DFT results

When Al12NiFe in Amm2 is calculated with r²SCAN, the volume per atom is 14.8 Å3/atom.

We ran r²SCAN on Sn8Ag2Ir in P-1 and found that its volume per atom is 25.8 Å3/atom.

When LaMgGa in P-62m is calculated with r²SCAN, the interband ε2 at 3 eV is 11 and the interband ε2 at 5 eV is 8.0.

We ran r²SCAN on Ir2InO6 in P2_1/m and found that its maximum sphere-projected spin moment is 0.20 μB.

When Ga2Ba6O in P2_1/c is calculated with r²SCAN, the average Bader charge of Ba is 0.99 e, the average Bader charge of Ga is -2.06 e and the average Bader charge of O is -1.49 e.

When Al2Pd8V in C2/m is calculated with r²SCAN, the mean atoms-in-molecules (AIM) basin volume for V is 10.4 Å³, the mean atoms-in-molecules (AIM) basin volume for Pd is 17.2 Å³ and the mean atoms-in-molecules (AIM) basin volume for Al is 6.0 Å³.

We ran r²SCAN on Ba2Pd2Cu in Immm and found that its hyperbolic window width is 0.00 eV and its mean ε2 over 800–2500 nm (interband only, no Drude term) is 20.

We ran r2SCAN+rVV10 on Rb2ReI2Br4 in I4/m and found that its energy separation to the next valence band of the same spin is 0.11 eV.

When NbNd2KO6 in C2/m is calculated with r²SCAN, the density-of-states mass of conduction electrons is 2.0 mₑ, the effective DOS Nc (T = 300 K) is 7.2e+19 cm⁻³, the spacing of the two lowest CBs is 0.15 eV, the hole mass is 2.5 mₑ, the valence band DOS mass is 2.8 mₑ and the valence band effective density of states Nv at 300 K is 1.2e+20 cm⁻³.

We ran r²SCAN on GaZn5Ag4 in P4/mmm and found that its formation energy from the elements is 0.01 eV atom⁻¹.

We ran r2SCAN+rVV10 shifted to the HSE06 gap on C6H6N6O3 in P2_1/m and found that its n (E ∥ b, λ = 589 nm) is 1.49, its index of refraction along a at a wavelength of 589 nm is 1.93 and its refractive index n for 589 nm light polarised normal to (001) is 2.15.

We ran r2SCAN+U on Bi2MnTiO6 in R3 and found that its TCW is -7.2 K.

When Na6Cl5F in C2/m is calculated with HSE06, the calculated band gap is 6.34 eV.

We ran r2SCAN+rVV10 on PH4I in P4/nmm and found that its B0 is 17 GPa.

When PuNa2CsCl6 in R3 is calculated with r2SCAN+U, the total magnetic moment per atom is 0.50 μB per atom.

When GaRh6Hf in P4/mmm is calculated with r²SCAN, the formation energy from the elements is -0.54 eV atom⁻¹.